Computed values

Crystal & Space group & Case & Functional & Remark & Result \\
\hline
single Ir atom on freestanding graphene with a divacancy whose 4 edge carbons each bind a single H & - & - & HSE06+rVV10 on r2SCAN+rVV10 geometries & not checked against measurements; a trap on the path costs more to leave; leaving the opening costs more & activation energy for penetration of the sheet from the site where it lands 1.18 eV \\
the reaction SiHN(CH3)2* → SiN(CH3)2* + H* on Ru/Si-terminated CsCl-type RuSi(110) & - & - & RPBE//rev-vdW-DF2 & - & transition-state energy relative to the adsorbed reactant 0.12 eV \\
OH-covered a-SiO2 with 4.1 OH nm⁻² & - & reaction O-Si(OEt)3* + H2O → O-Si(OH)(OEt)2* + EtOH (co-reactant's ligand exchange; following O-H* + Si(OEt)4 → O-Si(OEt)3* + EtOH; the grafted Si is bonded to one O of the surface), 1.45 nm² cell & transition-state theory on r2SCAN+rVV10 & this method missed its lab check on barriers; a higher saddle may lie on the way; a lower path may exist; one patch of a glass that a learned potential made & log10 k (s⁻¹) for barrier crossing from the adsorbed state, 300 °C 2.7; log10 k (s⁻¹) for barrier crossing from the adsorbed state, 400 °C 3.9 \\
TiSi2(001) (Strukturbericht C54, clean surface) & - & surface Si atom (bonded to 3 Ti, and to C and Co of the adsorbate; 0.2 Å above the adsorbate-free surface's top heavy atom) beside reacted CoCp(CO)2 (split into C5H5Co (on Si and Ti), CO (on Ti) and CO (on Si and Ti)), coverage 0.64 per nm² & PBEsol ΔSCF on r2SCAN+rVV10 geometries & its lab check passed, but had no case like this; the thin slab distorts; the surface is metastable, as it has a lower form; other products may be lower & Si 2p3/2 core-electron binding energy (CEBE) from EF on a scale anchored to one measured line 99.37 eV; Si 2p3/2 core-level shift with respect to the substrate line 0.21 eV \\
otherwise H-covered Ge(001)-2×1 & - & reaction Si2H6(g) → SiH3* + SiH3* (dissociative adsorption) at the two atoms of one dimer (bare Ge and bare Ge), 2.56 nm² cell & r2SCAN+rVV10 & - & product Si–Ge distance for the shorter of the two bonds formed in the reaction 2.37 angstrom; bond length d_Si–Ge in the reaction product (longer of two new bonds) 2.39 angstrom \\
gas-phase reaction [YCl3]2 → 2 YCl3 & - & - & a collision-limit estimate on PBE0-D3(BJ) & not checked against measurements & log₁₀ of the upper-bound high-pressure-limit rate coefficient in s⁻¹ at 200 °C -4.4; log₁₀ of the upper-bound high-pressure-limit rate coefficient in s⁻¹ at 300 °C -0.4; log₁₀ of the upper-bound high-pressure-limit rate coefficient in s⁻¹ at 400 °C 2.4 \\
heavily doped SiGe (F-43m) with 3.7% substitution of Si by Sn ([Sn] = 8.7×10²⁰ cm⁻³) & - & ordered alloy, periodic array of neutral dopants, at the undoped r2SCAN lattice, no spin-orbit coupling & DFT (r2SCAN) & not checked against measurements & number of itinerant carriers in the host bands per dopant 0.00 \\
AlSb & F-43m & B on Sb's site, charge -2 & DFT (r2SCAN) & - & B–Al distance to the 4 nearest Al neighbors 2.12 angstrom; B–Al stretching force constant for the 4 nearest Al neighbors 6.9 eV/Å² \\
gas-phase reaction WFCl5 → WFCl4 + Cl & - & - & a collision-limit estimate on ωB97M-V//PBE0-D3(BJ) & not checked against measurements & log₁₀ of the upper-bound high-pressure-limit rate coefficient in s⁻¹ at 200 °C -3.8; log₁₀ of the upper-bound high-pressure-limit rate coefficient in s⁻¹ at 300 °C -0.1; log₁₀ of the upper-bound high-pressure-limit rate coefficient in s⁻¹ at 400 °C 2.5 \\
amorphous In-Ga-Zn-O (In:Ga:Zn = 5:1:6) & - & Zn atom (bonded to 4 O at 1.92 to 2.02 Å), defect-free, quenched sample 2 & HSE06 on r2SCAN geometries & such values missed their lab check; a learned potential made the glass & ⁶⁷Zn quadrupolar coupling constant C_Q -15.9 MHz \\
am-Al2O3 with a surface OH concentration of 7.2 per nm² & - & C atom (in CO2; bonded to 2 O, and to O of the surface) of reacted CO2 (turned into CHO3 (with OH from the slab, on Al)), coverage 0.90 per nm² & r2SCAN ΔSCF on r2SCAN+rVV10 geometries & one small patch, and a learned potential made the glass; the surface is metastable, as it has a lower form; other products may be lower; less sure, as electrons probably drifted into a level that the hole pulls down & EB(C 1s) (adsorbate-free surface E_vac = 0, calibrated to one experimental line) 295.49 eV \\
bare Cu(111) & - & reaction AlCl3 → AlCl2* + Cl*, 0.88 nm² cell & r2SCAN+rVV10 & not checked against measurements & reaction energy to the adsorbed products, relative to the separated reactants -1.57 eV \\
interstitial O in amorphous InGaZnO4 (cooled at 3 K/ps) & - & at a site where it rests at charge 0 as a peroxide ion, with O bonded to Zn at 1.97 Å, Ga at 2.11 Å, In at 2.29 Å, and O bonded to Zn at 2.08 Å, Zn at 2.14 Å, Fermi level at the conduction band minimum, against ½O2 & DFT (r2SCAN) & a learned potential made the glass; not checked against measurements, and a related check on crystals missed; a single hole may be bound too weakly; one site in one model & energy of formation for charge state -1 0.07 eV \\
first intermediate in the aqueous cleavage of the Si-O bond of Si(OH)2-O in the ring Si(OH)2O(Si(OH)2O)3 (a cluster model of SiO2) by acid hydrolysis with H3O⁺ & - & 3 further explicit waters, etchant at 1 mol/L, associative path; at this point: adduct & B3LYP-D4/C-PCM & - & Si–O(leaving group) distance 1.639 angstrom \\
otherwise chlorine-covered, 2×1-reconstructed (001) surface of silicon & - & reaction AlCl3(g) → AlCl2* + Cl* (dissociative adsorption) at the two atoms of one dimer (bare Si and bare Si), 2.36 nm² cell & HSE06-D3(BJ)//r2SCAN+rVV10 & r2SCAN+rVV10 missed its lab check on barriers & activation energy from the adsorbed state 0.11 eV; relative energy of the TS (separated reactants = 0) -2.04 eV; reverse activation energy 0.11 eV \\
gaseous SeH(NHMe) & - & name: hydrido(methylamido)selenium & binary-encounter-Bethe (BEB) theory on Hartree-Fock orbitals with an ωB97M-V threshold & not checked against measurements & ⟨σ_ion v⟩ for Maxwellian electrons at kT_e = 2 eV 3.9e-16 m³/s; ⟨σ_ion v⟩ for Maxwellian electrons at kT_e = 3 eV 2.7e-15 m³/s; ⟨σ_ion v⟩ for Maxwellian electrons at kT_e = 5 eV 1.5e-14 m³/s; ⟨σ_ion v⟩ for Maxwellian electrons at kT_e = 10 eV 7.3e-14 m³/s \\
amorphous In-Ga-Zn oxide (In:Ga:Zn = 4:1:1) & - & O atom (neighbours Ga at 1.97 Å (which has 5 O), Zn at 2.12 Å (5 O), In at 2.19 Å (5 O), In at 2.23 Å (6 O)), defect-free, quenched sample 4, 1 eV broadening, energy scale calibrated to ZnO's measured peak & LAK with a full core hole on r2SCAN geometries & not checked against measurements; a learned potential made the glass & O K-edge absorption cross section at the 1st of 4 peaks 0.68 Mb; O K-edge XANES peak height (absolute cross section, 2nd of 4 peaks) 0.86 Mb; σ_abs at the 3rd of 4 O K-edge peaks 0.85 Mb; O K-edge absorption cross section at the 4th of 4 peaks 0.39 Mb \\
O-precovered Ru(0001) (0.25 ML, hcp sites, 2×2) & - & N atom (in N2; bonded to N) of reacted N2O (split into N2 (on Ru) and O (on Ru)), coverage 0.99 per nm² & PBEsol ΔSCF on r2SCAN+rVV10 geometries & other products may be lower & N 1s core-electron binding energy (CEBE) from EF on a scale anchored to one measured line 398.83 eV \\
Pt & Fm-3m & H trapped at a vacancy & r2SCAN+rVV10 on rescaled r2SCAN geometries & not checked against measurements; run without spin, though r2SCAN would give the crystal moments & log₁₀(N_vac/N_host) for a trapped H fraction of 0.5 at T = 100 °C -8.2; log₁₀(N_vac/N_host) for a trapped H fraction of 0.5 at T = 400 °C -4.5; log₁₀(N_vac/N_host) for a trapped H fraction of 0.5 at T = 800 °C -2.8 \\
Si at the Rh(111)/TiN(111) coincidence interface with Ti-terminated TiN & - & one solute atom per 1.00 nm², matched at 16:13 surface cells, rotated by 13.9°, TiN strained by -0.4% and -0.4% & RPBE & the same calculation in r2SCAN missed its lab check; an idealized interface, with no sites tried inside the TiN; the conductor would break within itself first & Rice-Wang change in work of separation per solute atom, solute on the TiN fracture surface (negative if embrittling) 0.85 eV \\
isolated Pd⁰–Pt⁰ atom pair & - & lowest electronic state found, head-on collision, by centre-of-mass energy & scalar-relativistic ωB97M-V & not checked against measurements; lacks spin-orbit coupling, which matters here & internuclear separation at closest approach for E = 1 eV 1.966 angstrom; internuclear separation at closest approach for E = 3 eV 1.866 angstrom; internuclear separation at closest approach for E = 10 eV 1.689 angstrom; internuclear separation at closest approach for E = 30 eV 1.475 angstrom; internuclear separation at closest approach for E = 100 eV 1.213 angstrom \\
substitution of C2H2N3⁻ for H2O in aqueous [Fe(H2O)6]³⁺ to form [Fe(C2H3N3)(OH)(H2O)4]²⁺ & - & ligand, in any protonation state: 1,2,3-triazole & r2SCAN-D4/SMD//B3LYP-D4 with no outer waters & the same calculation in ωB97M-V/SMD missed its lab check; the method's mean absolute error on like measurements is 8.8 log units & log10 of the association constant at 25 °C 23.6 \\
wet-etch step in which NH3 in water breaks the Si-O bond of the SiO2 cluster model Si(OH)2F-OSiH3 & - & 3 further explicit waters, etchant at 1 mol/L, associative path & PBE0-D3(BJ)/SMD//B3LYP-D4 & this method missed its lab check; the change with temperature is unreliable & log10 of the per-bond transition state theory rate in s⁻¹ at 80 °C in 1 M etchant -2.8 \\
Co-substituted polar orthorhombic ZrO2 with Co on 6.25% of cation sites and 3.12% of the O sites vacant to compensate it & - & stress-free, one quasi-random Zr30Co2O62 cell, uniform polarization reversal through the tetragonal structure & DFT (r2SCAN) & not checked against measurements; probably an upper bound & ferroelectric switching barrier 24.1 meV per formula unit \\